Calculated properties

* Cu2 S4 Sn1 Zn1 [#112]: PET-OMat-S (machine-learned potential) energy relative to the I-4 structure 0.12 meV/atom